We ran r²SCAN+rVV10 on a film of Nb3Te4 (10-10) on InPO4 (011) (remark: this method failed a lab check: work of separation) and found that its ideal work of separation is 1.46 J/m2.
We ran r²SCAN+rVV10 on a film of Sb2Te (0001) on trigonal Si3N4 (10-10) (remark: this method failed a lab check: work of separation) and found that its ideal work of separation is 1.17 J/m2.
We ran r²SCAN+rVV10 on a film of Zr2InN (0001) on CaNb2O4 (010) (remark: this method failed a lab check: work of separation) and found that its ideal work of separation is 1.10 J/m2.
We ran r²SCAN+rVV10 on a film of PdCu3 (100) on Hf2N2S (01-11) (remark: this method failed a lab check: work of separation) and found that its ideal work of separation is 1.79 J/m2.
When Zr-terminated SrZrO3 (101) covered by Cu (111) is calculated with r²SCAN+rVV10 (remark: this method failed a lab check: a work of adhesion's change between two substrates), the ideal work of separation is 1.17 J/m2, the effective work of adhesion min(W_sep, 2γ_metal) is 1.17 J/m2 and the equilibrium contact angle is 112 deg.
We ran r²SCAN+rVV10 on a film of NbB2 (0001) on orthorhombic perovskite BaTiO3 (010) (remark: this method failed a lab check: work of separation) and found that its ideal work of separation is 2.04 J/m2.
We ran r²SCAN+rVV10 on a film of RuO2 (101) on BaMgF4 (010) (remark: this method failed a lab check: work of separation) and found that its ideal work of separation is 0.46 J/m2.
We ran r²SCAN+rVV10 on a film of LaCrO3 (110) on NaRhO2 (0001) and found that its ideal work of separation is 1.38 J/m2, its shortest nearest-neighbor distance across the interface is 2.28 angstrom and its potential step due to the interface dipole is 1.48 eV.